Computed values

| Compound | Symmetry | Method | Result | measured |
|---|---|---|---|---|
| SrAg2InF8 | P-1 | r²SCAN shifted to the HSE06 gap | refractive index at 589 nm (at 6° from c) 1.14; refractive index at 589 nm (perpendicular to the bc plane) 1.60; refractive index at 589 nm (nearly perpendicular to the ac plane) 1.70 | - |
| LiBaP | P63/mmc | r²SCAN+rVV10 | gap slope with pressure -36.3 meV/GPa; calculated gap slope with log volume 1.57 eV; calculated least direct gap slope with log volume 0.94 eV; hydrostatic bulk modulus 43.2 GPa | - |
| K$_2$TlNpF$_8$ | I$\bar{4}$m2 | HSE06 | calculated least direct gap 1.93 eV | - |
| NaMgMoF$_6$ | P$\bar{3}$1c | r²SCAN+U | field gradient Vzz (Na) 0.114 ×10²¹ V/m²; field gradient's asymmetry (Na) 0.00; quadrupole coupling size (Na) 0.287 MHz; highest NQR line (Na) 0.143 MHz; field gradient Vzz (Mg) 0.71 ×10²¹ V/m²; field gradient's asymmetry (Mg) 0.00 | - |
| Sr$_2$NiGe$_2$ | C2/m | r²SCAN | colour CIELAB (L*) 71; colour CIELAB (a*) 4; colour CIELAB (b*) 6; colour CIELAB (C*) 7 | - |
| Zr2Ni3Rh3 | Pmmm | r²SCAN | magnetisation 0.19 T; spin polarisation at Fermi level -44 % | - |
| Sr$_2$Zn$_2$SnSi | P$\bar{6}$m2 | r²SCAN | wavelength (dip in reflectance) 430 nm; reflectance (dip in reflectance) 36 % | - |
| UAl | Pmma | r²SCAN | net magnetic moment 0.00 μB per atom | - |
| Ho$_4$Zn$_5$Ge$_6$ | Cmc2$_1$ | r²SCAN | mean Bader charge (Ho) 1.57 e; mean Bader charge (Zn) 0.12 e; mean Bader charge (Ge) -1.15 e | - |
| Cr$_2$TaO$_6$ | P$\bar{3}$1m | r²SCAN+U | states at the Fermi level 0.50 per eV per atom | - |
| Y$_6$PTe$_3$Se$_2$ | C2/m | r²SCAN+rVV10 | shear modulus 41.5 GPa; Young's modulus 105 GPa; Poisson ratio 0.26; density 5.85 g/cm³; hydrostatic bulk modulus 74.4 GPa; universal anisotropy index 1.4 | - |
| Ba$_4$TiAs$_4$ | P$\bar{4}$3n | r²SCAN+rVV10 | electrons per atom (filled shells, Ba 5p) 6.0; band centre from the valence band top (filled shells, Ba 5p) -13.05 eV; electrons per atom (filled shells, Ti 3d) 2.8; band centre from the valence band top (filled shells, Ti 3d) -1.38 eV; electrons per atom (filled shells, As 4s) 1.8; band centre from the valence band top (filled shells, As 4s) -9.18 eV | - |
| CaRhSn | P4/nmm | r²SCAN | electrons per atom (filled shells, Rh 4d) 8.6; band centre from the Fermi level (filled shells, Rh 4d) -2.65 eV; electrons per atom (filled shells, Sn 5s) 1.5; band centre from the Fermi level (filled shells, Sn 5s) -7.90 eV; electrons per atom (filled shells, Sn 5p) 3.3; band centre from the Fermi level (filled shells, Sn 5p) -2.80 eV | - |
| Ba$_3$Au$_2$In$_7$ | R$\bar{3}$m | r²SCAN | permittivity at 633 nm (ε1) -9.9; permittivity at 633 nm (ε2) 18 | - |
| PtO2 | R-3m | r²SCAN+rVV10 | energy above hull 74 meV/atom; cohesive energy 4.54 eV/atom; density 10.85 g/cm³; formation energy with spin-orbit coupling -0.624 eV/atom | PtO2 (phase not stated): density = 10200 kg/m³ (298 K), formation enthalpy = -133.3 kJ/mol, or -0.4605 eV/atom |
| V$_7$Cr | I4/mmm | r²SCAN | volume 13.0 Å³ per atom | - |